Simulation summary

A neutral Pd vacancy in Ca3Pd2Ag (space group P4/mmm) (24-atom cell, from the pure elements) was studied in PBEsol, where its defect formation energy equals 1.20 eV.
Within r2SCAN, K2 Pb1 Se4 Sn2 (space group C2/m) is found to have a volume of 31.2 Å³ per atom.